Computed values

When CuVS2 (P31m) is calculated with DFT-r2SCAN, the largest atomic moment is 1.80 μB, the magnetisation is 0.00 T and the lead of parallel spins over the best other order is -1 meV per magnetic atom. In the lab, FeO2H (α (goethite), Pnma) shows an ordered moment of 4 μB (for Fe). In the lab, FeO2H (goethite, Pnma) shows a saturation magnetisation of 0.0025 T (weak parasitic ferromagnetism, approximate). When FeO2H (P6_3/mmc) is calculated with r2SCAN+rVV10, the largest atomic moment is 3.91 μB, the magnetisation is 0.00 T and the lead of parallel spins over the best other order is -56 meV per magnetic atom. When Ca3SiI2 (P-3m1) is calculated with r2SCAN+rVV10, the largest atomic moment is 0.12 μB, the magnetisation is 0.01 T, the size of the spin polarisation at Fermi level is 59 % and the lead of parallel spins over the best other order is 7 meV per magnetic atom. When Cs2NiO3 (Cmcm) is calculated with r2SCAN+U, the largest atomic moment is 1.86 μB, the magnetisation is 0.00 T and the lead of parallel spins over the best other order is -246.4 meV per magnetic atom. When Ba4CrF10 (P-1) is calculated with r2SCAN+U (remark: the magnetic order is undecided), the largest atomic moment is 3.04 μB, the magnetisation is 0.18 T and the lead of parallel spins over the best other order is -0.1 meV per magnetic atom. We ran DFT-r2SCAN on FeO2 (P2/c) and found that its largest atomic moment is 3.58 μB, its magnetisation is 0.00 T, its size of the spin polarisation at Fermi level is 0.0 % and its lead of parallel spins over the best other order is -174 meV per magnetic atom. When CuSiO3 (Pmma) is calculated with DFT-r2SCAN, the largest atomic moment is 0.71 μB, the magnetisation is 0.00 T and the lead of parallel spins over the best other order is -3 meV per magnetic atom. We ran r2SCAN+rVV10 on Na3PbCl6 (P2_1/c) (remark: the magnetic order is undecided) and found that its largest atomic moment is 0.19 μB, its magnetisation is 0.05 T and its lead of parallel spins over the best other order is 0.0 meV per magnetic atom.